Calculated properties

Within harmonic transition-state theory on rev-vdW-DF2, the reaction CCHCHC(CH)CHC* + O* → CCHCHC(C)CHC* + OH* on the Rh(111) surface (remark: this method missed its lab check on barriers) is found to have a base-10 logarithm of the per-site forward rate constant in s⁻¹ at 200 °C and unit coverages of -0.3, a base-10 logarithm of the per-site forward rate constant in s⁻¹ at 300 °C and unit coverages of 2.2, a base-10 logarithm of the per-site forward rate constant in s⁻¹ at 400 °C and unit coverages of 4.0 and a log10 of the reverse rate coefficient in s⁻¹ per surface site at 300 °C, for unit coverages of the reacting species of 2.5. the reaction Ru(hfac)2(CO)* → Ru(hfac)2* + CO* on Ru(0001) (hfac: hexafluoroacetylacetonate) was studied in harmonic transition-state theory on optB88-vdW//rev-vdW-DF2 (remark: the same calculation in rev-vdW-DF2 missed its lab check on barriers; a much lower path may exist), where its log10 k_fwd (s⁻¹) at 200 °C equals -0.7, its log10 k_fwd (s⁻¹) at 300 °C equals 2.1, its log10 k_fwd (s⁻¹) at 400 °C equals 4.0 and its log10 of the reverse rate coefficient in s⁻¹ per surface site at 300 °C, for unit coverages of the reacting species equals -0.8.